At the linear response in r2SCAN level, SrPtIn<sub>3</sub> (space group I4mm, No. 107) shows a r2SCAN electron-phonon coupling strength of 0.49. At the linear response in r2SCAN level, BaZnIn<sub>3</sub> (space group I4mm, No. 107) shows a r2SCAN electron-phonon coupling strength of 0.43. According to linear response in r2SCAN, NiHg (space group Pm-3m, No. 221) has a r2SCAN electron-phonon coupling strength of 0.23.